## WAlO4 (Cmmm)
PET-OMAD-S (machine-learned potential) results
relative energy E_rel (reference: C2/m structure): 21.18 meV per atom

## tetragonal silver metaborate (AgBO2) (No. 122)
rev-vdW-DF2 results
remark: doubtful: two programs disagree under rev-vdW-DF2
relative energy E_rel (reference: C2/m structure): 43.15 meV per atom

## monoclinic indium sulfide (In2S3) (No. 15)
r2SCAN results
relative energy E_rel (reference: C2/m structure): 54.74 meV per atom

## wolframite-type gallium niobate
optB88-vdW results
remark: doubtful: it includes the strain energy of another functional's geometry
relative energy E_rel (reference: C2/m structure): -13.56 meV per atom

## hexagonal CsBeAs (No. 187)
r2SCAN+rVV10 results
relative energy E_rel (reference: C2/m structure): 99.09 meV per atom

## Ga2O3 (R3m)
HSEsol results
remark: doubtful: it includes the strain energy of another functional's geometry
relative energy E_rel (reference: C2/m structure): 87.12 meV per atom

## AgBiO2 (P21/m)
PBEsol+D3(BJ) results
remark: doubtful: it includes the strain energy of another functional's geometry
relative energy E_rel (reference: C2/m structure): -47.46 meV per atom